Simulation summary

Task: estimate the PBEsol ΔSCF on r²SCAN+rVV10 geometries result for an F atom (bonded to Si) of intact adsorbed SiF4 on amorphous HfO$_2$ surface with F at an areal density of 6.7 atoms/nm² (coverage = 0.84/nm2) (remark: its lab check passed, but had no case like this; one small patch, and a learned potential made the glass; the surface is metastable, as it has a lower form; a bond of the surface opens).
Answer: binding energy E$_b$ of the fluorine 1s level with respect to the vacuum level of the surface without adsorbates (calibrated to one measured line) 692.04 eV

Q: What does r²SCAN on r²SCAN+rVV10 geometries give for 2H-WS$_2$ (P63/mmc) with a substitutional I_S density of 3.7×10²⁰ cm⁻³ (1% of the S sublattice) (bulk layered host at its undoped r2SCAN+rVV10 lattice constants, regularly spaced neutral dopants, without spin-orbit effects) (remark: not checked against measurements; its carriers are neither clearly free nor bound)?
A: The energy of the conduction valley at 0.25 of the way from K to H relative to the band edge in the undoped host is 0.169 eV.

Task: estimate the RPBE//rev-vdW-DF2 result for the reaction SiH3N(CH3)2* → N(CH3)2* + SiH3* on Ru/Si-terminated CsCl-type RuSi(110) precovered with 2.1 tmm per nm² (0.97 nm² cell, tmm: trimethylenemethane) (remark: the layer rearranges into a higher form than its reference, and a lower one may exist; only an estimate, as no saddle converged).
Answer: transition-state energy referenced to the vapour-phase reactant 1.42 eV and ΔΔE_TS (covered − clean, each vs. gas phase) 1.19 eV

Task: estimate the r2SCAN result for Ga on Al's site next to a vacancy of O in α-Al2O3 (space group R-3c) (charge -2, atom: Ga with 4 O at 2.13 to 2.73 Å and 3 Al at 2.33 to 2.65 Å, part of the defect).
Answer: ground-state partial charge on gallium from Bader analysis -0.47 e

Q: What does HSE06 give for interstitial H (charge 0; as H on metal; nearest metals Zn at 1.7 Å, Zn at 1.8 Å, Zn at 3.0 Å, Zn at 3.2 Å and Zn at 3.3 Å) in amorphous gallium zinc oxide with an atomic Ga:Zn ratio of 1:5 (remark: not checked against measurements; a learned potential made the glass)?
A: The negative-U indicator E(q) − [E(q+1) + E(q−1)]/2, positive if this form is never stable, counting only the hydride at -1 is 1.93 eV.

Q: What does G0W0@ωB97X-D3(BJ)//ωB97X-D3(BJ) give for gaseous SbF2Cl (name: chlorodifluoroantimony) (remark: not checked against measurements)?
A: The BE of occupied level 8 (levels counted from the highest, degeneracies grouped) is 16.4 eV, the BE of occupied level 9 (levels counted from the highest, degeneracies grouped) is 19.6 eV, the BE of occupied level 10 (levels counted from the highest, degeneracies grouped) is 25.5 eV and the BE of occupied level 11 (levels counted from the highest, degeneracies grouped) is 36.3 eV.

Task: estimate the harmonic transition-state theory on RPBE//rev-vdW-DF2 result for the dissociation of adsorbed CH$_2$CH into adsorbed C$_2$H$_2$ and H on the Co/Si-terminated CoSi$_2$(110) surface.
Answer: log10(k$_f$/s⁻¹) at 200 °C 5.4, log10(k$_f$/s⁻¹) at 300 °C 6.7, log10(k$_f$/s⁻¹) at 400 °C 7.6 and log10 of the backward rate constant in site⁻¹ s⁻¹ at 300 °C and unit coverages 8.0

Task: estimate the harmonic transition-state theory on r²SCAN+rVV10//rev-vdW-DF2 result for the surface step Al(C$_2$H$_5$)$_2$* + NiCl$_2$* → Al(C$_2$H$_5$)$_2$Cl* + NiCl* on the aluminum-terminated (10-11) face of Ni$_2$Al$_3$ (remark: the same calculation in rev-vdW-DF2 missed its lab check on barriers; the saddle is only one stage's, and another may be higher; DFT didn't follow the whole path).
Answer: log₁₀(k$_1$/s⁻¹), forward step, per site with θ = 1 for each adsorbed reactant, T = 200 °C 4.7, log₁₀(k$_1$/s⁻¹), forward step, per site with θ = 1 for each adsorbed reactant, T = 300 °C 6.2, log₁₀(k$_1$/s⁻¹), forward step, per site with θ = 1 for each adsorbed reactant, T = 400 °C 7.3 and log10 of the backward rate constant in site⁻¹ s⁻¹ at 300 °C and unit coverages 7.3